Simulation summary

compound	space group	system	theory	remark	result
NbSe₂	-	two-dimensional crystal, biaxial strain ε∥ = -1.2%	DFT-PBE	-	workfunction 5.52 eV
RuAg	P-6m2, hexagonal	keeping the CoAg lattice	DFT-PBE	doubtful	near-Fermi-level density of states (DOS, window half-width ≈ 0.2 eV) 1.339 states/eV per atom; largest on-site spin moment 0.000 μB; spin polarization ratio near the Fermi energy 7.28 %